Ca2Cu2In [C2/c] by r²SCAN → ρλ along the worst axis 20.1 ×10⁻¹⁶ Ω m²
Cu$_{2}$AuSi [Pmmm] by r²SCAN → Re(ε) at 633 nm -15, imaginary part of the dielectric constant at a wavelength of 633 nm 16
Y5RhAg4 [P4/mmm] by r²SCAN → free-carrier plasma frequency 4.45 eV, rms electron group velocity at E$_{F}$ 5.27 ×10⁵ m/s, ρλ 13.8 ×10⁻¹⁶ Ω m², plasma frequency along the direction where it is lowest 3.80 eV, maximum plasma energy ħω_p 4.74 eV, ρλ product along the best axis 12.0 ×10⁻¹⁶ Ω m²
BaCaCuF6 [Imma] by r2SCAN shifted to the HSE06 gap → real part of the refractive index for E ∥ a at 589 nm 1.50, refractive index for 589 nm light polarised parallel to the b-axis 1.45, refractive index along the c axis at 589 nm 1.50
BaCa3Zn3 [R-3m] by r²SCAN → volume 31.1 Å^3/atom
Pd$_{2}$Au$_{3}$In$_{3}$ [P$\bar{6}$2m] by r²SCAN → volume 18.4 Å^3/atom
HfO9Si3Sr [P-6c2] by r²SCAN → m$_{e}$* (∥ ab) 0.54 m₀, m$_{e}$* along c 0.53 m₀
Y$_{3}$Ru$_{3}$Zn [Cmcm] by r²SCAN → ρλ along the worst axis 23.6 ×10⁻¹⁶ Ω m²
RbTbCdTe3 [Cmcm] by r2SCAN+rVV10 → avg. Bader vol. (Rb) 29.3 Å3, avg. Bader vol. (Tb) 18.4 Å3, avg. Bader vol. (Cd) 22.1 Å3, avg. Bader vol. (Te) 47.1 Å3
Sr3Sb5 [P-1] by r2SCAN+rVV10 → enthalpy of formation -0.84 eV per atom
MgIn4Ga [C2/m] by r²SCAN → shear elastic modulus 7.5 GPa, Young's modulus 21.2 GPa, lateral contraction ratio ν 0.42, ρ 6.45 g cm⁻³, B 45.5 GPa, Ranganathan–Ostoja-Starzewski anisotropy index 0.80
C$_{36}$H$_{12}$F$_{4}$N$_{4}$ [P$\bar{1}$] by r2SCAN+rVV10 shifted to the HSE06 gap → n at 589 nm along the indicatrix axis 19° from the crystallographic c axis 0.02, n (λ = 589 nm, E at 15° to a) 1.42, 589 nm refractive index along an indicatrix axis inclined at 19° to b 2.58
KNaOsCl$_{6}$ [P312] by r2SCAN+rVV10 → average partial charge on potassium by Bader partitioning 0.87 e, average partial charge on sodium by Bader partitioning 0.88 e, average partial charge on osmium by Bader partitioning 1.55 e, average partial charge on chlorine by Bader partitioning -0.55 e
Sc2Se2S [Immm] by r²SCAN → zz component of the S electric-field-gradient tensor in its principal axis system -3.97 ×10²¹ V/m², EFG asymmetry (S) 0.44, size of the S NMR quadrupolar coupling C$_{Q}$ 6.66 MHz, highest nuclear quadrupole resonance frequency of sulfur 3.44 MHz
Na$_{2}$Ag$_{3}$Cd [R$\bar{3}$m] by r²SCAN → free-carrier plasma frequency 4.51 eV, rms electron group velocity at E$_{F}$ 7.87 ×10⁵ m/s, ρλ 20.3 ×10⁻¹⁶ Ω m², plasma frequency along the direction where it is lowest 4.43 eV, maximum plasma energy ħω_p 4.55 eV, ρλ product along the best axis 19.9 ×10⁻¹⁶ Ω m²
SrNiCuSi$_{2}$ [I$\bar{4}$m2] by r²SCAN → avg. Bader vol. (Sr) 16.8 Å3, avg. Bader vol. (Ni) 15.2 Å3, avg. Bader vol. (Cu) 14.8 Å3, avg. Bader vol. (Si) 18.6 Å3
BiVO4 [C2/c] by r²SCAN → average electron effective mass 2.50 m₀
HfTiCSb [P6$_{3}$mc] by r²SCAN → CIELAB lightness L* 78, color coordinate a* 0.00, b* coordinate in CIELAB colour space 13, C* value in CIELAB color space 13
C24H42As2Br2Pd [P-1] by r2SCAN+rVV10 → bulk elastic modulus 12 GPa
CuZn$_{2}$ [C2/m] by r²SCAN → bare conduction-electron plasma energy E$_{p}$ 8.96 eV, minimum unscreened plasma energy over polarizations 8.55 eV, lowest plasmon excitation energy 12.26 eV, quasi-static Q$_{LSPR}$ (−ε$_{1}$/ε$_{2}$) at 633 nm 1.0, solar energy absorption of an opaque layer 22 %, luminous transmittance T$_{lum}$ for a 10 nm thin film 34 %
Ca2Ir2GaSn3 [Cm] by r²SCAN → shear elastic modulus 41.4 GPa, Young's modulus 106 GPa, lateral contraction ratio ν 0.28, ρ 8.60 g cm⁻³, B 78.2 GPa, Ranganathan–Ostoja-Starzewski anisotropy index 0.89
YAgSi2 [Cmcm] by r²SCAN → interband ε$_{2}$ at 3 eV 16, interband ε$_{2}$ at 5 eV 8.0
LaCu5P3 [Cmcm] by r²SCAN → avg. Bader vol. (La) 21.2 Å3, avg. Bader vol. (Cu) 11.7 Å3, avg. Bader vol. (P) 18.3 Å3
MnTaNbO$_{6}$ [P4$_{2}$nm] by HSE → largest sphere-integrated Mn moment magnitude 4.20 μ_B
YPdAg [Cmcm] by r²SCAN → CIELAB lightness L* 77, color coordinate a* 3, b* coordinate in CIELAB colour space 18, C* value in CIELAB color space 19
K2LiVO4 [Cmc21] by r2SCAN shifted to the HSE06 gap → long-wavelength limit of the optical refractive index n$_{∞}$ 1.73, high-frequency dielectric constant 3.01, n(589 nm) 1.77, long-wavelength birefringence 0.017, optical birefringence at 589 nm 0.018, Abbe number V$_{d}$ 33
CuMoTeO6 [P-421m] by r2SCAN+rVV10 → saturation magnetisation μ_0M_s 0.10 T
Fr2ZrTe3O12 [R-3m] by r²SCAN → n(Zr 4d) per atom summed over filled states 1.8, Zr 4d-band center vs. VBM (occupied states) -3.03 eV, n(Te 5s) per atom summed over filled states 0.7, Te 5s-band center vs. VBM (occupied states) -9.65 eV, n(Te 5p) per atom summed over filled states 1.2, Te 5p-band center vs. VBM (occupied states) -5.54 eV
TlRu(PO$_{4}$)$_{2}$ [R$\bar{3}$] by HSE → calculated band gap E$_{g}$ 1.35 eV
V$_{3}$ICl$_{7}$ [P3m1] by r²SCAN → average spin moment per V atom including induced moments 2.3 μ_B
CeEuP$_{2}$ [R$\bar{3}$m] by r2SCAN+rVV10 → calculated band gap E$_{g}$ 0.00 eV
LaPd$_{4}$Si$_{2}$ [P4$_{2}$/mnm] by r²SCAN → free-carrier plasma frequency 3.45 eV, rms electron group velocity at E$_{F}$ 3.86 ×10⁵ m/s, ρλ 18.8 ×10⁻¹⁶ Ω m², plasma frequency along the direction where it is lowest 2.94 eV, maximum plasma energy ħω_p 4.29 eV, ρλ product along the best axis 13.9 ×10⁻¹⁶ Ω m²